{"compound": "Sc₃AsPO", "space_group": "P2₁/m, monoclinic", "method": "r²SCAN", "heat of formation [eV per atom]": -2.08}
{"compound": "Sr2Pd3ZnAl4", "space_group": "P-4m2", "method": "r²SCAN", "remark": "metallic, and in good metals electrons carry most of the heat", "bulk/shear modulus ratio": 3.87, "longitudinal sound velocity vL [km/s]": 4.42, "transverse elastic wave velocity vt [km/s]": 1.94, "Debye-averaged speed of sound [km/s]": 2.19, "Debye temperature (ΘD) [K]": 239, "minimum phonon thermal conductivity [W/m·K]": 0.62}
{"compound": "bismuth rhodium telluride (BiRhTe)", "space_group": "Pmn2₁, orthorhombic", "method": "r²SCAN", "B0 [GPa]": 99}
{"compound": "barium zinc hydride (BaZnH₄)", "space_group": "I4₁/amd, tetragonal", "method": "r²SCAN", "electron band mass [m₀]": 0.45}